NbOI2-type monolayer of NbOI2 at the transition state of uniform polarization reversal, doped by two symmetric gates, carriers at 300 K, atoms held fixed
functional: DFT-PBEsol
remark: not checked against measurements
electronic free energy relative to its polar form with 10×10¹³ holes per cm²: 0.63 meV per 8-atom cell
electronic free energy relative to its polar form with 3×10¹³ holes per cm²: 0.43 meV per 8-atom cell
electronic free energy relative to its polar form with 1×10¹³ holes per cm²: 0.35 meV per 8-atom cell
electronic free energy relative to its polar form with no carriers: 0.31 meV per 8-atom cell
electronic free energy relative to its polar form with 1×10¹³ electrons per cm²: -0.23 meV per 8-atom cell
electronic free energy relative to its polar form with 3×10¹³ electrons per cm²: -1.20 meV per 8-atom cell